DFT results

formula & system & theory & remark & result \\
\hline
AlF3* → AlF2* + F* on Ir(111) & - & harmonic transition-state theory on RPBE//rev-vdW-DF2 & - & log10(kf/s⁻¹) at 200 °C 1.7; log10(kf/s⁻¹) at 300 °C 3.7; log10(kf/s⁻¹) at 400 °C 5.1; log10 kb (s⁻¹ per site, unit coverages) at 300 °C 11.3; reactive sticking coefficient at 300 °C (log10) -9.1 \\
reaction Al(Me-amd)(CH3)* → Al(CH3)* + Me-amd* on Ru(10-11) & Me-amd: N,N'-dimethylacetamidinate & harmonic transition-state theory on RPBE//rev-vdW-DF2 & - & log10(kf/s⁻¹) at 200 °C 8.6; log10(kf/s⁻¹) at 300 °C 9.4; log10(kf/s⁻¹) at 400 °C 9.9; log10 kb (s⁻¹ per site, unit coverages) at 300 °C 5.7 \\
step in which adsorbed Mo(CH3)F5 and adsorbed H react to give adsorbed MoF5 and adsorbed CH4 on Mo(111) & - & harmonic transition-state theory on RPBE//rev-vdW-DF2 & a much lower path may exist; further bonds break past the saddle & lg(kf/s⁻¹) at 200 °C, site-normalised, unit coverages 0.5; lg(kf/s⁻¹) at 300 °C, site-normalised, unit coverages 2.6; lg(kf/s⁻¹) at 400 °C, site-normalised, unit coverages 4.1; log10 kb (s⁻¹ per site, unit coverages) at 300 °C -6.9 \\
Rh(CO)2* → Rh(CO)* + CO* on Rh(211) & - & harmonic transition-state theory on RPBE//rev-vdW-DF2 & - & log10(kf/s⁻¹) at 200 °C 10.3; log10(kf/s⁻¹) at 300 °C 10.7; log10(kf/s⁻¹) at 400 °C 11.0; log10 kb (s⁻¹ per site, unit coverages) at 300 °C 8.8 \\
the reaction MoO2Cl2* + Si* → MoO2Cl* + SiCl* on Si-terminated hexagonal MoSi2(10-11) & - & harmonic transition-state theory on r2SCAN+rVV10//rev-vdW-DF2 & the same calculation in rev-vdW-DF2 missed its lab check on barriers & lg(kf/s⁻¹) at 200 °C, site-normalised, unit coverages -0.3; lg(kf/s⁻¹) at 300 °C, site-normalised, unit coverages 2.0; lg(kf/s⁻¹) at 400 °C, site-normalised, unit coverages 3.6; log10 kb (s⁻¹ per site, unit coverages) at 300 °C -0.1 \\
conversion of Ta(NH)F2* to Ta(HF)NF* on N-terminated ε-TaN(10-11) & - & harmonic transition-state theory on r2SCAN+rVV10//rev-vdW-DF2 & the same calculation in rev-vdW-DF2 missed its lab check on barriers & log10(kf/s⁻¹) at 200 °C -10.0; log10(kf/s⁻¹) at 300 °C -5.7; log10(kf/s⁻¹) at 400 °C -2.7; 300 °C reverse rate constant, log10(k/s⁻¹) 9.5 \\
surface reaction SiBrCl3_ads → SiCl3_ads + Br_ads on C54-type TiSi2(131) terminated by both Si and Ti atoms (axis convention a < b < c) & - & harmonic transition-state theory on r2SCAN+rVV10//rev-vdW-DF2 & the same calculation in rev-vdW-DF2 missed its lab check on barriers; no saddle was found on the path & log10(kf/s⁻¹) at 200 °C 12.9; log10(kf/s⁻¹) at 300 °C 13.0; log10(kf/s⁻¹) at 400 °C 13.1; log10 kb (s⁻¹ per site, unit coverages) at 300 °C -8.7; reactive sticking coefficient at 300 °C (log10) 0.0 \\
step in which adsorbed CH2 and adsorbed O react to give adsorbed CH and adsorbed OH on Cu(111) & - & harmonic transition-state theory on RPBE//rev-vdW-DF2 & - & lg(kf/s⁻¹) at 200 °C, site-normalised, unit coverages 3.1; lg(kf/s⁻¹) at 300 °C, site-normalised, unit coverages 4.8; lg(kf/s⁻¹) at 400 °C, site-normalised, unit coverages 6.0; log10 kb (s⁻¹ per site, unit coverages) at 300 °C 4.0 \\